Computed values

Task: estimate the r²SCAN+rVV10 result for a Si dangling bond (backed by two Si and one Ge, a model of the Pb1 centre) near the interface of SiO2 on strained Si0.75Ge0.25(001), lattice-matched in-plane to Si (1.0 Å into the Si0.75Ge0.25 from interface 1, total charge 0, reaction: Si• + H2S → Si-SH + H) (remark: one path at one site in one model; an end point may not be fully relaxed; not checked against measurements).
Answer: energy of the initial state relative to the neutral dangling bond alone and H2S in the gas -0.27 eV and energy of the transition state relative to the neutral dangling bond alone and H2S in the gas 1.43 eV

Q: What does RPBE give for a near-interface dangling-bond defect on a Si atom bonded to three O atoms, in SiO2 on the polar (0001)/(000-1) surfaces of 4H-SiC (4.6 Å into the amorphous SiO2 from interface 1, the Si face, (0001), of 4H-SiC against SiO2, total charge 0, reaction: Si• + H2S → Si-SH + H) (remark: one path at one site in one model; not checked against measurements)?
A: The energy of the initial state relative to the neutral dangling bond alone and H2S in the gas is 0.74 eV and the energy of the final state relative to the neutral dangling bond alone and H2S in the gas is 1.19 eV.